DFT results

When the reaction O-SiMeCl2* + NH3 → O-SiMeCl(NH2)* + HCl (co-reactant's ligand exchange; following O-H* + SiMeCl3 → O-SiMeCl2* + HCl; the grafted Si is bonded to one O of the surface) on (101) face of α-cristobalite (SiO2) bearing 4.9 single silanols (≡Si–OH) per square nanometre (lateral cell size 1.63 nm²) is calculated with RPBE//r2SCAN+rVV10 (remark: r2SCAN+rVV10 missed its lab check on barriers), the energy barrier relative to the adsorbed reactants is 1.01 eV, the ΔETS (vs. separated reactants) is 0.62 eV, the Ea,rev from an intermediate is 0.63 eV and the maximum rise in energy from any state to a later one on the full reaction and desorption profile is 1.01 eV.

We ran rev-vdW-DF2//r2SCAN+rVV10 on the etch step (*Ge)2(*GeH)Ge(SH) + HCl(g) → (*Ge)2(*GeH)GeCl + H2S(g) (HCl replacing SH) on Ge(100)-(2×1) saturated with coadsorbed SH and H (one of each per dimer, SH in a same-side arrangement along the row) (Ge with initial-state bonds to S at 2.27 Å and to Ge at 2.45, 2.46 and 2.51 Å, 2.27 Å bond cleaving, in a 1.28 nm² cell) (remark: r2SCAN+rVV10 missed its lab check on barriers) and found that its activation barrier relative to the adsorbed reactants is 0.67 eV, its ΔETS vs. isolated reactants is 0.29 eV and its activation energy of the reverse reaction starting from the adsorbed products is 0.67 eV.